Calculated properties

Task: estimate the r²SCAN result for In substituting for Cd in MgCd2ZnO4 (C2/m) (1 in 8).
Answer: unit-cell edge length a 10.65 Å, b 3.162 Å, c-axis length 5.482 Å, mean distance between the dopant and its 6 nearest neighbours 2.226 Å and relative change in mean atomic volume 1.103 %

Task: estimate the r²SCAN result for YZn$_{12}$ (C2/m).
Answer: unit-cell edge length a 10.12 Å, b 8.764 Å and c-axis length 5.120 Å

Task: estimate the r²SCAN result for Sr$_4$Sn$_2$PO$_7$ (Cmm2) (long dopant–dopant distance).
Answer: unit-cell edge length a 8.811 Å, b 8.752 Å, c-axis length 12.16 Å and closest separation of the P atom pair 4.864 Å

Task: estimate the r²SCAN result for Cd on the Sb site in BaAuSbSe$_3$ (P2$_1$/m) (1 of 4 replaced).
Answer: unit-cell edge length a 8.350 Å, b 4.176 Å, c-axis length 10.40 Å, mean distance between the dopant and its 5 nearest neighbours 2.796 Å and relative change in mean atomic volume 1.395 %

Task: estimate the r²SCAN result for Hf$_2$ZrNi (P4/mmm).
Answer: unit-cell edge length a 3.190 Å, c-axis length 7.488 Å, mass density 11.05 g/cm3, average nearest-neighbor distance 2.846 Å and minimum distance between any two atoms 2.751 Å

Q: What does r²SCAN give for Nb₅WCN₅ (Cm)?
A: The unit-cell edge length a is 12.28 Å, the b is 2.963 Å and the c-axis length is 7.574 Å.

Q: What does r²SCAN give for PtSi$_2$ (Pnnm)?
A: The unit-cell edge length a is 5.627 Å, the b is 6.047 Å, the c-axis length is 2.816 Å, the mass density is 8.708 g/cm3, the average nearest-neighbor distance is 2.390 Å and the mean interatomic distance between platinum and its 8 nearest neighbouring atoms is 2.557 Å.

Task: estimate the HSE result for HCdOF (Pmn2$_1$).
Answer: unit-cell edge length a 3.468 Å, b 5.534 Å, c-axis length 4.855 Å, mass density 5.290 g/cm3, average nearest-neighbor distance 1.491 Å and minimum distance between any two atoms 0.972 Å

Task: estimate the r²SCAN+rVV10 result for WMo$_3$S$_4$Te$_4$ (Pmm2).
Answer: unit-cell edge length a 3.349 Å, b 13.78 Å and c-axis length 5.784 Å

Q: What does r²SCAN give for Ga$_5$Al$_2$P$_3$As$_4$ (P1)?
A: The unit-cell edge length a is 3.948 Å, the b is 6.829 Å and the c-axis length is 11.83 Å.

Task: estimate the r²SCAN result for Ti2Ta2Zn (Fmmm).
Answer: unit-cell edge length a 3.572 Å, b 4.310 Å, c-axis length 21.96 Å, mass density 10.27 g/cm3, average nearest-neighbor distance 2.776 Å and minimum distance between any two atoms 2.760 Å

Task: estimate the r²SCAN result for Ga$_3$PAs$_2$ (C222$_1$).
Answer: unit-cell edge length a 5.594 Å, b 16.77 Å and c-axis length 5.593 Å

Q: What does r²SCAN give for SrCa$_2$In$_2$Ge (Cmcm)?
A: The unit-cell edge length a is 4.581 Å, the b is 11.78 Å, the c-axis length is 13.54 Å, the mass density is 4.272 g/cm3, the average nearest-neighbor distance is 3.033 Å and the minimum distance between any two atoms is 2.831 Å.

Task: estimate the r²SCAN result for Si3CGe2 (Imm2).
Answer: unit-cell edge length a 3.608 Å, b 10.93 Å and c-axis length 5.155 Å

Task: estimate the r²SCAN result for BaCaAg$_2$As$_2$ (P-3m1).
Answer: unit-cell edge length a 4.549 Å and c-axis length 8.321 Å

Task: estimate the HSE result for Bi on the As site in cubic AlAs (x_Bi = 3.7%).
Answer: unit-cell edge length a 5.706 Å, mean distance between the dopant and its 4 nearest neighbours 2.639 Å and relative change in mean atomic volume 1.276 %

Q: What does r²SCAN give for RbNa2Au3Bi2 (R-3m) (remark: doubtful: the k-mesh, or the interpolation on it, may be too coarse)?
A: The unit-cell edge length a is 5.874 Å and the c-axis length is 23.41 Å.

Task: estimate the r²SCAN result for I on the Br site in ordered Cs$_{0.75}$Rb$_{0.25}$Br (Im-3m) (1 of 16 replaced).
Answer: unit-cell edge length a 8.610 Å, mean distance between the dopant and its 8 nearest neighbours 3.804 Å and relative change in mean atomic volume 1.498 %

Task: estimate the r²SCAN result for Pb on the In site in Ni$_3$InSn$_2$ (P6/mmm) (1 of 6 replaced).
Answer: unit-cell edge length a 5.288 Å, c-axis length 4.233 Å, mean distance between the dopant and its 6 nearest neighbours 2.664 Å and relative change in mean atomic volume 0.515 %

Q: What does r²SCAN give for Zr$_3$AlC (Cmcm)?
A: The unit-cell edge length a is 3.409 Å, the b is 11.67 Å and the c-axis length is 9.150 Å.

Task: estimate the r²SCAN result for SrNiCu$_2$ (R3m).
Answer: unit-cell edge length a 4.135 Å and c-axis length 15.44 Å

Task: estimate the HSE result for Lu on the Sc site in 2H-ScCuO$_2$ (x_Lu = 12.5%).
Answer: unit-cell edge length a 3.251 Å, c-axis length 11.37 Å, mean distance between the dopant and its 6 nearest neighbours 2.201 Å and relative change in mean atomic volume 1.813 %

Q: What does r²SCAN give for Ba₂CuTeO₆ (C2/m)?
A: The unit-cell edge length a is 10.27 Å, the b is 5.729 Å and the c-axis length is 10.15 Å.

Task: estimate the GGA-PBEsol result for S substituting for Se in AgCu2MnSe4 (I-42m) (6.25% S).
Answer: unit-cell edge length a 5.591 Å, c-axis length 10.68 Å, mean distance between the dopant and its 4 nearest neighbours 2.266 Å and relative change in mean atomic volume -0.971 %